α-cristobalite SiO$_2$(101) with a single-silanol density of 4.9 nm⁻², band of the Mo-Cl stretch of Cl bonded to Mo (one mode per cell) at the reacting site after the step O-MoCl4* + BEt3 → O-MoEtCl3* + BEt2Cl (earlier: MoCl5 binds at O-H and loses Cl as HCl), A$_{cell}$ = 1.6 nm²
functional: DFT-PBEsol
remark: such values missed their lab check in r2SCAN+rVV10; the product may have lower forms; less sure, as it couples to atoms that were held
ν̃_harm: 329 cm⁻¹